HSE06 on r²SCAN geometries gives an O atom (neighbours Ga at 1.93 Å (which has 6 O), Ga at 1.97 Å (5 O), Ga at 2.20 Å (4 O), In at 2.21 Å (6 O); 3.07 Å from the defect) at an O vacancy holding one H (charge 0; as H on metal; the missing O was bonded to 2 In and 1 Ga; nearest metals In at 1.8 Å, Ga at 1.9 Å, In at 2.4 Å, Ga at 3.2 Å and Ga at 3.3 Å) in amorphous In-Ga oxide (In:Ga = 1:2) (remark: not checked against measurements; a learned potential made the glass; it may ionize in a larger cell; this form is never the stable one in HSE06) a ¹⁷O isotropic hyperfine coupling constant of -45.3 MHz, a smallest-magnitude principal component of the oxygen-17 hyperfine interaction of -36.4 MHz, an intermediate-magnitude principal value of the ¹⁷O hyperfine tensor of -36.5 MHz and an oxygen-17 principal hyperfine parameter A of largest magnitude of -63.0 MHz.
ωB97M-V//ωB97X-D3(BJ) predicts that gaseous Hf(NH2)(NMe2) (name: amido(dimethylamido)hafnium) (remark: not checked against measurements; more diffuse functions might bind the anion more) has an adiabatic electron affinity of 0.01 eV and an anion vertical detachment energy of 0.10 eV.
ωB97M-V//PBE0-D3(BJ) predicts that the gas-phase reaction TaCl4(NMe2) → TaHCl4 + MeN=CH2 (remark: not checked against measurements; the saddle lies below the separated products) has an enthalpy of activation at 298 K (one step) of 176.7 kJ mol⁻¹, a single-step Gibbs free energy barrier at 298 K and 1 bar of 180 kJ mol⁻¹, a single-step Gibbs free energy barrier at 500 K and 1 bar of 182 kJ mol⁻¹ and a single-step Gibbs free energy barrier at 700 K and 1 bar of 184 kJ mol⁻¹.
r2SCAN gives Cd on C's site in C in Fd-3m (in its lowest form at each charge) a lowest principal value of the elastic dipole tensor for q = -1, EF = E_VBM (positive = expansive) of 36.1 eV, an elastic dipole P_mid (intermediate eigenvalue, positive for outward expansion of the crystal), charge -1, EF = VBM of 48.7 eV and a largest principal elastic dipole component, q = -1, Fermi level referenced to and set at the VBM (positive sign for lattice dilation) of 48.7 eV.